[DFT-PBEsol] (110)-oriented C1 N1 Ti2 surface (space group No. 123), 6.4 Å film: N(E) within ~0.2 eV of E_F = 0.307 states/eV per atom
[DFT (LDA)] PtCu4 (space group R-3m): N(E) within ~0.2 eV of E_F = 0.320 states/eV per atom, Voigt–Reuss–Hill shear modulus = 82.19 GPa, VRH Young's modulus = 218.2 GPa, elastic modulus C11 = 371.8 GPa, elastic modulus C12 = 150.2 GPa, elastic modulus C13 = 130.6 GPa
[DFT-PBE] AgCu2Sn (space group P21/m): N(E) within ~0.2 eV of E_F = 0.280 states/eV per atom
[DFT-r2SCAN] (0001)-oriented tantalum digermanide surface (space group No. 180), 6.7 Å film: N(E) within ~0.2 eV of E_F = 0.891 states/eV per atom
[DFT (LDA)] vanadium dioxide, (001)-oriented film, about 7 Å thick, with Ti for the outermost V: N(E) within ~0.2 eV of E_F = 0.483 states/eV per atom, electron spin polarization in an energy window around E_F = 48.45 %, max. atomic spin moment m_s = 0.869 Bohr magnetons
[revPBE] Al4 Ti1 (space group No. 71): N(E) within ~0.2 eV of E_F = 0.672 states/eV per atom
[DFT-PBE] (11-20)-oriented C2 Si1 W1 surface (space group No. 186), 4.7 Å film (remark: doubtful): N(E) within ~0.2 eV of E_F = 0.328 states/eV per atom
[DFT (LDA)] Ge1 Ru1 Ti1, (001)-oriented film, about 12 Å thick (on the ordered crystal's own axes), with W for the outermost Ti: N(E) within ~0.2 eV of E_F = 0.812 states/eV per atom